{"formula": "ZrPd6Cu", "sg": "P4/mmm, No. 123", "xc": "r²SCAN, with independent particles", "film's extinction coefficient k at 193 nm": 1.80, "film's refractive index n at 193 nm": 1.24}
{"formula": "MnTaO4", "sg": "P2/c, No. 13", "xc": "r²SCAN", "largest atomic moment [μB]": 3.26, "magnetisation [T]": 0.00, "lead of parallel spins over the best other order [meV per magnetic atom]": -1}
{"formula": "fcc Zr", "xc": "r²SCAN", "resistivity at 300 K of a square wire 8 nm wide in r2SCAN, with any correction for spin-orbit coupling [μΩ cm]": 39.8, "Drude lifetime of the electrons at 300 K in r2SCAN, with any correction for spin-orbit coupling [fs]": 3.4, "phonon-limited resistivity at 77 K by Ziman's formula [μΩ cm]": 6.66, "plasma energy in r2SCAN, with any correction for spin-orbit coupling [eV]": 6.54, "rise of the phonon-limited resistivity with temperature at 300 K in r2SCAN, with any correction for spin-orbit coupling [% per K]": 0.348, "ratio of the highest to the lowest resistivity by direction in r2SCAN, with any correction for spin-orbit coupling": 1.00}
{"formula": "ordered ScSe0.5S0.5", "sg": "P63/mmc, No. 194", "xc": "r²SCAN", "formation energy [eV per atom]": -2.02}
{"formula": "Co3Ge2Si", "sg": "P1", "xc": "r²SCAN", "magnetic moment [μB per atom]": 0.00}
{"formula": "TbNb6Sn6", "sg": "P6/mmm, No. 191", "xc": "r²SCAN", "bulk modulus [GPa]": 126}
{"formula": "Ge2N3H", "sg": "Cmc21", "xc": "r²SCAN", "magnetic moment [μB per atom]": 0.00}
{"formula": "BiCdSe2Br", "sg": "Pnma, No. 62", "xc": "AMSET (on r²SCAN's bands)", "mobility of electrons in the photodiode [cm²/(V s)]": 19.0, "mobility of holes in the photodiode [cm²/(V s)]": 4.0}